Simulation summary

[hybrid DFT (HSE06)] a-HfO2-coated a-InGa3Zn2O8, Hf atom (bonded to 6 O at 2.04 to 2.22 Å; 5.2 Å from the defect's centre; at the interface) at an O vacancy with added N (charge +4; spin moment 1 μB; at the interface) in a stack (remark: one small model of the interface; includes a wider rearrangement of the stack; atoms move off their sites): net charge on Hf from ground-state IAO population analysis = 1.60 e
[hybrid DFT (HSE06)] (001)-oriented monoclinic HfO2 on amorphous SiO2, Hf atom (bonded to 6 O at 2.05 to 2.32 Å and 1 Si at 2.82 Å; 1.9 Å from the defect's centre; 1.0 Å into the monoclinic HfO2 from the interface) at an O vacancy (charge 0; 0.6 Å into the amorphous SiO2 from the interface) in a stack (remark: one small model of the interface): net charge on Hf from ground-state IAO population analysis = 1.46 e
[hybrid DFT (HSE06)] o-Hf0.5Zr0.5O2(100) on a-SiO2, Hf atom (bonded to 6 O at 2.10 to 2.20 Å; 2.1 Å from the defect's centre; 3.6 Å into the orthorhombic Hf0.5Zr0.5O2 from the interface) at an O vacancy (charge 0; 4.5 Å into the orthorhombic Hf0.5Zr0.5O2 from the interface) in a stack (remark: one small model of the interface; the alloy is an ordered stand-in): net charge on Hf from ground-state IAO population analysis = 1.34 e
[HSE06 on HSE06+D3(BJ) geometries] amorphous HfO2/monolayer MoS2 stack, Hf atom (bonded to 5 O at 1.94 to 2.55 Å and 1 S at 2.92 Å; 2.0 Å from the defect's centre; 1.4 Å into the amorphous HfO2 from the interface) at an O dangling bond (backed by two Hf) (charge -1; 1.2 Å into the amorphous HfO2 from the interface) in a stack (remark: one small model of the interface): net charge on Hf from ground-state IAO population analysis = 1.44 e
[hybrid DFT (HSE06)] HfO2 with an interfacial layer of SiO2 on Si0.75Ge0.25(001) strained to match silicon, Hf atom (bonded to 6 O at 1.92 to 2.32 Å; 0.2 Å into the amorphous SiO2 from the SiO2/HfO2 interface nearest the channel's upper face) in a stack (remark: one small model of the interface; the alloy is an ordered stand-in): net charge on Hf from ground-state IAO population analysis = 1.62 e
[hybrid DFT (HSE06)] HfO2/SiO2 on a (110)-oriented silicon substrate, Hf atom (bonded to 6 O at 1.97 to 2.34 Å and 1 H at 2.03 Å; bonded to the added H; 1.2 Å into the amorphous HfO2 from the SiO2/HfO2 interface nearest the channel's lower face) at interstitial H (charge -1; 0.6 Å into the amorphous SiO2 from the SiO2/HfO2 interface nearest the channel's lower face) in a stack (remark: one small model of the interface): net charge on Hf from ground-state IAO population analysis = 1.47 e